r²SCAN predicts that K3NaTeSeO8 (P3m1) has a density of 3.393 g/cm³, a mean distance to the nearest neighbour of 1.973 Å, a lattice constant a of 5.948 Å, a lattice constant c of 7.584 Å, a mean distance from Se to its 4 nearest neighbours of 1.651 Å and a mean distance from Te to its 4 nearest neighbours of 1.815 Å.
PBE predicts that the (110) face of body-centered tetragonal Sn (I4/mmm) (20.1 Å film) has a density of states within about 0.2 eV of the Fermi level of 0.589 states/eV per atom.
r²SCAN gives the (010) surface of Nb3TiO8 (Cmmm) (10.4 Å film) a surface energy of 0.8 J/m2.
rVV10 predicts that WNbGe2Si2 (C2/m) has a density of states within about 0.2 eV of the Fermi level of 0.259 states/eV per atom.
PBE gives FeCo (Cmmm) a net moment of 2.1 μB/atom. In experiments on FeCo (CsCl type (B2), Pm-3m), the saturation moment per atom is 2.35 μB (atomically ordered).
r2SCAN+rVV10 predicts that the Se_As defect in chalcopyrite ZnGeAs2 (I-42d) (under +3% of biaxial strain in the (001) plane, 1 in 16) has a theoretical widest gap near the Fermi level of 0.224 eV and a theoretical gap between filled and empty levels of 0.000 eV. Experimentally, undoped ZnGeAs2 (I-42d) has a band gap of 1.15 eV.
r2SCAN+D3(BJ) predicts that a sheet of TiZrHf2N4Br4 (Fmm2) (1 layer) has a hole mass (harmonic mean over directions) of 0.398 m_e.
PBE+U predicts that the (0001) face of ilmenite-type TiZnO3 (R-3) (9.2 Å film) has a theoretical band gap of 3.5 eV. Experiment gives bulk TiZnO3 (R-3) a band gap of 3.1 eV.